Computed values

Formula  Symmetry  Case  Method  Result
VCo3  Pm-3m  Zr substituting for V, 1 in 8  HSE06  N(E) within ~0.4 eV of EF 0.311 states/eV per atom
V₈Ga₄BC₃  R3m  -  r2SCAN  N(E) within ~0.4 eV of EF 0.510 states/eV per atom; ΔE_mix vs. R3m V₂GaC and R3m V₂GaB -6.119 meV per atom
La₂PdCu₃Ge₄  P-4m2  neutral Cu on the La site, supercell of 30 atoms  HISS  N(E) within ~0.4 eV of EF 0.343 states/eV per atom
AuZnGe  F-43m  -  SOGGA11  N(E) within ~0.4 eV of EF 0.272 states/eV per atom
Mo₃VTe₈  Pmm2  Sb at the Te position (site 2 of 4), 1/16 substitution  LDA  N(E) within ~0.4 eV of EF 0.603 states/eV per atom; total magnetic moment per cell 0.004 Bohr magnetons; maximum spin magnetic moment on a single atom 0.003 Bohr magnetons
Hf₃PtAl₃Ge₂  P31m  neutral Hf monovacancy, supercell of 27 atoms  PBEsol  N(E) within ~0.4 eV of EF 0.541 states/eV per atom
Y₆TaO₁₂  R-3  S at the O position (next to 4 Y), 8.33% S substitution  vdW-DF-C09  N(E) within ~0.4 eV of EF 0.179 states/eV per atom
Ti5Ge3  P-31m  Sn substituting for Ge, 1 in 18  r2SCAN+D3(BJ)  N(E) within ~0.4 eV of EF 0.685 states/eV per atom
PtTe  R-3m  Be substituting for Pt, 1 in 14  rVV10  N(E) within ~0.4 eV of EF 0.512 states/eV per atom
MnPdNi₄  F-43m  -  r2SCAN-L  N(E) within ~0.4 eV of EF 1.253 states/eV per atom; near-EF spin polarization -46.48 %; maximum spin magnetic moment on a single atom 3.800 Bohr magnetons
TiAu₄  C2/m  Bi at the Ti position, 1/6 substitution  LDA  N(E) within ~0.4 eV of EF 0.580 states/eV per atom
Mo2P3  P-6m2  As substituting for P (6-fold site), 1 in 21  LDA  N(E) within ~0.4 eV of EF 0.221 states/eV per atom
SrCuO2  Cmcm  Br substituting for O (3-fold site), 1 in 16  optB86b-vdW+U  N(E) within ~0.4 eV of EF 0.198 states/eV per atom
Sc₂Zn₃Si  Fmmm  neutral Zn monovacancy (site 2 of 2), supercell of 36 atoms  PBEsol  N(E) within ~0.4 eV of EF 0.551 states/eV per atom
PdZn₅  P-62m  neutral Pd monovacancy, supercell of 36 atoms  HSE06  N(E) within ~0.4 eV of EF 0.222 states/eV per atom
Sc₄CN  P2/m  neutral N monovacancy, supercell of 24 atoms  r2SCAN  N(E) within ~0.4 eV of EF 0.781 states/eV per atom
Sc₄RuCu₂Ga  R-3m  -  HSE06  N(E) within ~0.4 eV of EF 0.454 states/eV per atom
Ba5Au2Ga  Fmmm  Ag substituting for Au, 1 in 8  HSE12s  N(E) within ~0.4 eV of EF 0.885 states/eV per atom
ordered Mg₀.₇₅Zn₀.₂₅Cu₂  Cm  Li at the Cu position (site 3 of 4), 1/24 substitution  r2SCAN  N(E) within ~0.4 eV of EF 0.360 states/eV per atom
BaCaPtAl  R3m  La at the Ba position, 1/7 substitution  AM05  N(E) within ~0.4 eV of EF 0.853 states/eV per atom
Au₃Al₂  Pnma  In at the Au position (next to 6 Al and 4 Au), 1/24 substitution  HSE06  N(E) within ~0.4 eV of EF 0.178 states/eV per atom
Nb₅W₄Al  P4/mmm  -  r2SCAN  N(E) within ~0.4 eV of EF 0.594 states/eV per atom
Fe2Si3  P-3m1  neutral Si vacancy (11-fold site), 30-atom cell  mBEEF  N(E) within ~0.4 eV of EF 0.665 states/eV per atom
Fe2NiGa  P4/mmm  Pt substituting for Ni, 12.5% Pt  PBEsol  N(E) within ~0.4 eV of EF 0.772 states/eV per atom; near-EF spin polarization -45.24 %; total magnetic moment per cell 39.29 Bohr magnetons; maximum spin magnetic moment on a single atom 2.424 Bohr magnetons
YNiCuSi₂  I-4m2  neutral Cu self-interstitial, supercell of 25 atoms  r2SCAN  N(E) within ~0.4 eV of EF 0.356 states/eV per atom
TaWMo₃N₅  P3m1  neutral Ta on the W site, supercell of 40 atoms  optB86b-vdW  N(E) within ~0.4 eV of EF 0.459 states/eV per atom
BaSrPd2Ga2  P-3m1  -  PBEsol  N(E) within ~0.4 eV of EF 0.695 states/eV per atom
Ba₂ZnGa₄Si₃  P-4m2  neutral Si monovacancy (4-fold site), supercell of 30 atoms  vdW-DF2  N(E) within ~0.4 eV of EF 0.297 states/eV per atom
Hf₄AuS₈  I-4m2  -  r2SCAN+rVV10  N(E) within ~0.4 eV of EF 0.302 states/eV per atom
BaSi₆  Cmcm  neutral Si self-interstitial, supercell of 28 atoms  HSE06  N(E) within ~0.4 eV of EF 0.276 states/eV per atom
InB₄P₅  Cm  neutral P monovacancy (next to 3 B), supercell of 30 atoms  HSE06  N(E) within ~0.4 eV of EF 0.096 states/eV per atom
Zr₄GaSb  P4/mcc  neutral H interstitial, supercell of 24 atoms  HSE06  N(E) within ~0.4 eV of EF 0.426 states/eV per atom